Q: What does PBEsol (partly with r²SCAN force constants) + T-matrix and Boltzmann transport give for Co on Mg's site in MgO (Fm-3m) (charge +1, no free-carrier scattering, 1e20 defects/cm³) (remark: the same calculation in r2SCAN missed its lab check on dopants that give free carriers; the defect's scattering is probably a little low)?
A: The phononic thermal conductivity k_ph at 200 K is 70.6 W/(m·K), the phononic thermal conductivity k_ph at 400 K is 34.6 W/(m·K) and the phononic thermal conductivity k_ph at 600 K is 22.3 W/(m·K).

Q: What does HSE06 (partly with r²SCAN force constants) + T-matrix and Boltzmann transport give for Te at the C position (Te_C) in 4H-SiC (4H structure, k site of the C sublattice, charge state 0, n_def = 1e20 cm⁻³, isotropic average) (remark: the same calculation in r2SCAN missed its lab check; from a small supercell, whose images affect the defect strongly)?
A: The phononic thermal conductivity k_ph at 200 K is 202 W/(m·K), the phononic thermal conductivity k_ph at 400 K is 111 W/(m·K) and the phononic thermal conductivity k_ph at 600 K is 81.4 W/(m·K).

Task: estimate the PBEsol (partly with r²SCAN force constants) + T-matrix and Boltzmann transport result for Au at the Al position (Au_Al) in corundum (Al2O3) (charge state +2, free-carrier scattering neglected, defect concentration 1 × 10²⁰ cm⁻³, directionally averaged) (remark: the same calculation in r2SCAN missed its lab check on dopants that give free carriers; the defect's scattering is probably a little low; may not be converged in the phonon mesh).
Answer: phononic thermal conductivity k_ph at 200 K 34.6 W/(m·K), phononic thermal conductivity k_ph at 400 K 18.1 W/(m·K) and phononic thermal conductivity k_ph at 600 K 12.8 W/(m·K)

Q: What does PBEsol (partly with r²SCAN force constants) + T-matrix and Boltzmann transport give for W on C's site in C (Fd-3m) (neutral, 2 unpaired electrons, 1e20 defects/cm³) (remark: the same calculation in r2SCAN missed its lab check; leaves out scattering by the defect's spin or reorientation; from a small supercell, whose images affect the defect strongly)?
A: The phononic thermal conductivity k_ph at 200 K is 442 W/(m·K), the phononic thermal conductivity k_ph at 400 K is 400 W/(m·K) and the phononic thermal conductivity k_ph at 600 K is 371 W/(m·K).

Q: What does PBEsol (partly with r²SCAN force constants) + T-matrix and Boltzmann transport give for the Ti interstitial (Ti_i) in diamond cubic Si (defect charge +1, spin moment 3 μ_B, concentration 1·10²⁰ cm⁻³, neglecting scattering by free electrons and holes) (remark: the same calculation in r2SCAN missed its lab check on dopants that give free carriers; leaves out scattering by the defect's spin or reorientation)?
A: The phononic thermal conductivity k_ph at 200 K is 127 W/(m·K), the phononic thermal conductivity k_ph at 400 K is 62.3 W/(m·K) and the phononic thermal conductivity k_ph at 600 K is 42.0 W/(m·K).

Q: What does PBEsol (partly with r²SCAN force constants) + T-matrix and Boltzmann transport give for As at the Ga position (As_Ga) in beta-Ga2O3 (octahedral Ga site, neutral charge state, defect concentration 1 × 10²⁰ cm⁻³, directionally averaged) (remark: the same calculation in r2SCAN missed its lab check)?
A: The phononic thermal conductivity k_ph at 200 K is 24.5 W/(m·K), the phononic thermal conductivity k_ph at 400 K is 11.4 W/(m·K) and the phononic thermal conductivity k_ph at 600 K is 7.49 W/(m·K).